DFT results

At the CCSD(T)//ωB97X-D3(BJ) level, the process SeF6(g) + e⁻ → SeF5(g) + F⁺(g) + 2e⁻ (remark: not checked against measurements) shows a thermodynamic threshold energy at 0 K of 21.29 eV.
At the B2GP-PLYP-D3(BJ)//ωB97X-D3(BJ) level, ion-pair production in the gas phase (e + CuHCl → CuH⁺ + Cl⁻ + e) (remark: not checked against measurements) shows a thermodynamic threshold energy at 0 K of 8.37 eV.
According to B2GP-PLYP-D3(BJ)//ωB97X-D3(BJ), neutral loss of NH2 on electron ionization of gaseous GaCl(NH2) (products: GaCl⁺ + NH2 + 2 e⁻) (remark: not checked against measurements) has a thermodynamic threshold energy at 0 K of 11.21 eV.
According to r²SCAN-D4//ωB97X-D3(BJ), the gas-phase dissociative ionization e⁻ + Mo(NtBu)(NH2) → Mo(NH2) + NtBu⁺ (rearranged) + 2 e⁻ (remark: not checked against measurements; a structure keeps a stray imaginary mode) has a thermodynamic threshold energy at 0 K of 10.47 eV.
At the B2GP-PLYP-D3(BJ)//ωB97X-D3(BJ) level, neutral loss of NH3 on electron ionization of gaseous Mo(CO)2(NH3) (products: Mo(CO)2⁺ + NH3 + 2 e⁻) (remark: not checked against measurements; a ground state's spin is unsure) shows a thermodynamic threshold energy at 0 K of 8.58 eV.
At the ωB97M-V//ωB97X-D3(BJ) level, the gas-phase dissociative ionization e⁻ + Mo(allyl)(CO)2 → Mo(CO)2 + allyl⁺ + 2 e⁻ (remark: not checked against measurements; a ground state's spin is unsure) shows a thermodynamic threshold energy at 0 K of 11.00 eV.
According to ωB97M-V//ωB97X-D3(BJ), the gas-phase ion-pair formation e⁻ + SiH(OMe) → SiH⁻ + OCH3⁺ (rearranged) + e⁻ (remark: not checked against measurements) has a thermodynamic threshold energy at 0 K of 10.71 eV.
At the PBE0-D3(BJ)//ωB97X-D3(BJ) level, the gas-phase ion-pair formation e⁻ + Y(EtCp) → Y⁺ + EtCp⁻ + e⁻ (remark: not checked against measurements; a ground state's spin is unsure) shows a thermodynamic threshold energy at 0 K of 8.54 eV.
At the ωB97M-V//ωB97X-D3(BJ) level, the gas-phase ion-pair formation e⁻ + W(vinyl)Cl5 → WCl5⁻ + C2H3⁺ + e⁻ (remark: not checked against measurements; far from the other functionals) shows a thermodynamic threshold energy at 0 K of 6.11 eV.
At the ωB97M-V//ωB97X-D3(BJ) level, the process HOCl(g) + e⁻ → OH(g) + Cl⁺(g) + 2e⁻ (remark: not checked against measurements) shows a thermodynamic threshold energy at 0 K of 15.36 eV.
According to PBE0-D3(BJ)//ωB97X-D3(BJ), the gas-phase dissociative electron attachment e⁻ + YH(OMe)2 → YH(OMe)⁻ + OCH3 (remark: not checked against measurements) has a thermodynamic threshold energy at 0 K of 3.98 eV.
According to ωB97M-V//ωB97X-D3(BJ), the process SiClBrI(g) + e⁻ → SiBrI(g) + Cl⁺(g) + 2e⁻ (remark: not checked against measurements) has a thermodynamic threshold energy at 0 K of 15.81 eV.
According to CCSD(T)//ωB97X-D3(BJ), the gas-phase dissociative ionization e⁻ + Ti(NMe2) → Ti⁺ + NMe2 + 2 e⁻ (remark: not checked against measurements; a ground state's spin is unsure) has a thermodynamic threshold energy at 0 K of 9.90 eV.
According to ωB97M-V//ωB97X-D3(BJ), the gas-phase electron-impact dissociative ionization Nb(NH2) + e⁻ → NH2⁺ + Nb + 2e⁻ (remark: not checked against measurements) has a thermodynamic threshold energy at 0 K of 14.94 eV.
At the r²SCAN-D4//ωB97X-D3(BJ) level, the gas-phase ion-pair formation e⁻ + AsH(vinyl) → As(vinyl)⁺ + H⁻ + e⁻ (remark: not checked against measurements) shows a thermodynamic threshold energy at 0 K of 10.61 eV.
At the B2GP-PLYP-D3(BJ)//ωB97X-D3(BJ) level, the gas-phase dissociative electron attachment e⁻ + NsBu2 → CH3CH2CH(CH3)NC(CH3)CH2CH3 + H⁻ (parent molecule: di-sec-butylaminyl radical) (remark: not checked against measurements) shows a thermodynamic threshold energy at 0 K of 0.63 eV.